Simulation summary

r²SCAN predicts that ScAg3 (Pmmn, no. 59) has a permittivity at 633 nm (ε1) of -4.8 and a permittivity at 633 nm (ε2) of 15.